At the PBE0-D3(BJ) level, the gas-phase reaction Ca(dmamp)2 → Ca(dmamp) + dmamp (dmamp: 1-dimethylamino-2-methyl-2-propoxo) shows a Ca-O distance to the leaving ligand in the reactant of 2.124 Å, a Ca-N distance to the leaving ligand in the reactant of 2.510 Å, a total Wiberg-Mayer bond order to the leaving ligand of 0.38, a Bader charge on the leaving ligand in the reactant of -0.80 e and an electronic dissociation energy to unrelaxed fragments of 480 kJ/mol.